Calculated properties

- CHC(C)NCHC(a) → CCHNCC(a) + CH(a) on the nickel (111) surface: rev-vdW-DF2 (remark: not checked against measurements) reaction energy at infinite separation of the adsorbed species -0.17 eV
- diamond cubic silicon, complex of an arsenic substitutional and a nitrogen interstitial, charge +1, spin 1/2, about C1 symmetry, nucleus: As with 4 Si at 2.40 to 2.42 Å, part of the defect, 4.57 Å from the atom with the most spin: PBEsol on HSE06 geometries (remark: this charge is never the stable one) arsenic-75 quadrupolar coupling constant CQ -15.9 MHz, Voronoi spin population of the atom 0.009 electrons
- gas-phase reaction Zn(tBu)2 → ZnH(tBu) + Me2C=CH2: transition-state theory on ωB97M-V//PBE0-D3(BJ) (remark: not checked against measurements) log10 of the high-pressure-limit unimolecular rate constant k∞ in s⁻¹ at 200 °C -7.2, log10 of the high-pressure-limit unimolecular rate constant k∞ in s⁻¹ at 300 °C -3.5, log10 of the high-pressure-limit unimolecular rate constant k∞ in s⁻¹ at 400 °C -0.9
- CHNH* → HCN* + H* step on the Si-terminated IrSi(011) slab (axes b < a < c): optB88-vdW//rev-vdW-DF2 (remark: the same calculation in rev-vdW-DF2 missed its lab check) activation energy from the adsorbed reactant 1.72 eV
- Au on free-standing pristine 1L 1H-WSe₂ under +2% biaxial strain (tensile), adsorption site, 81-atom periodic sheet: HSE06+rVV10 on r²SCAN+rVV10 geometries highest occupied eigenvalue aligned to the electrostatic vacuum potential on the atom's side -5.08 eV, LUMO energy relative to the vacuum level on the atom's side -4.23 eV
- aqueous [WO3(C2H4NO2)(OH)]²⁻, distorted octahedral, singlet, ligand bound by 1 amine N and 1 carboxyl O; ligand, in any protonation state: glycinate: ωB97M-V/SMD//B3LYP-D4 with no outer waters Wiberg bond index (WBI) for W–O(carboxyl) 0.28, Wiberg bond index between W and the amine N of the ligand 0.26, min. Wiberg BO for W–O(oxo) 1.36, maximum W–O(oxo) Wiberg bond index (WBI) 1.44, WBI of the W–O(hydroxide) bond 0.51
- T-phase (P42/nmc) HfO₂ (101) film with 6 layers of metal ions and vacuum on both sides, bare slab with 1 Mg replacing surface-layer Hf and 1 oxygen vacancy per 45 Å² in-plane cell, indices in the 3.6 × 3.6 × 5.2 Å basis: r²SCAN on r²SCAN+rVV10 geometries (remark: the same calculation in r2SCAN+rVV10 missed its lab check; includes the doped film's leaving its phase; includes the doped film's leaving its phase with the dopants in the middle) segregation energy from the film's middle (negative if favorable) -0.870 eV per Mg
- bare α-Al2O3(0001), ligand transfer O* + MoF6 → O-MoF5* + F*, which hands F to a top Al atom (originally bonded to 3 O), 1.37 nm² cell: RPBE//r²SCAN+rVV10 (remark: not checked against measurements; other bonds change too) activation barrier in the reverse direction 1.58 eV
- amorphous In-Ga-Zn oxide (In:Ga:Zn = 10:1:1), O atom (bonded to 3 In and 1 Zn at 2.07 to 2.30 Å), defect-free, quenched sample 3: r²SCAN with semicore states (remark: such values missed their lab check; a learned potential made the glass) C_Q(¹⁷O) 3.99 MHz
- C2H6 adsorbed on β-Si3N4(0001) with 6.0 NH2 and 6.0 NH per nm², coverage 0.67 per nm², intact: ωB97M-V//r²SCAN+rVV10 (remark: not checked against measurements) adsorption energy (negative if bound) -0.24 eV
- gas-phase dissociative ionization e⁻ + TaO(OMe)2 → Ta(OMe)2⁺ + O + 2 e⁻: CCSD(T)//ωB97X-D3(BJ) (remark: not checked against measurements; a ground state's spin is unsure) thermodynamic threshold energy at 0 K 14.36 eV
- AbA–CbC bilayer heterostructure with MoSe₂ beneath H-WSTe (atomic planes Te, W, S from the top down), atomic planes listed from the bottom, A/B/C for anions, layers strained to share one in-plane unit cell: rev-vdW-DF2 with spin-orbit coupling (remark: not checked against measurements) calculated bandgap 0.53 eV
- platinum dialuminide (PtAl₂) (Fm3̄m, #225), nitrogen interstitial, most favorable position, N surrounded by 4 Al and 1 Pt atoms, supplied by NH₃ decomposition with H₂ evolution: DFT-r2SCAN (remark: not checked against measurements; a lower, broken-up form of the interstitial isn't counted) solution energy E_sol excluding zero-point energy 2.19 eV, zero-point-corrected energy of solution ΔE_sol 1.76 eV
- hydroxylated (101) face of α-cristobalite (SiO₂) bearing 4.9 Q³ silanols per nm², etch step (*O)3Si(OH) + HCOOH(g) → (*O)2Si(OCHO)(OH) + *OH (HCOOH breaking the Si-O back bond), 1.63 nm² supercell: r²SCAN+rVV10 (remark: charges from the smooth valence density) Σq_Bader (gas-derived atoms, TS) -0.09 e, net Bader charge on the atoms originating from the gas, with the products adsorbed -0.14 e
- a-In–Ga–Zn–O with cation ratio In:Ga:Zn = 1:3:2, O atom (bonded to 1 In, 1 Ga and 1 Zn; 2.92 Å from the defect) at an O vacancy (charge +2; the missing O was bonded to 2 In, 1 Ga and 1 Zn; nearest metals In at 2.1 Å, Ga at 2.2 Å, Zn at 2.5 Å, Zn at 3.6 Å and In at 3.6 Å): HSE06 on r²SCAN geometries (remark: such values missed their lab check; a learned potential made the glass) C_Q(¹⁷O) 3.91 MHz
- TiN(111) with θ(O) = 1 at the next N sites and θ(H) = 1/3 on top of the O, reaction O-H* + SiMe2(NMe2)2 → O-SiMe2(NMe2)* + HNMe2 (SiMe2(NMe2)2 = bis(dimethylamino)dimethylsilane), 0.93 nm² supercell, gas pressure 10 Pa: transition-state theory on optB88-vdW//r²SCAN+rVV10 (remark: r2SCAN+rVV10 missed its lab check on sticking probabilities; from a constrained structure, not a true saddle; with estimated vibrations) Arrhenius activation energy for reaction from the adsorbed state (250 °C) 1.57 eV, log10(k/s⁻¹) from the adsorbed state at 250 °C -2.0, log10 of the reactive uptake coefficient at 250 °C -8.7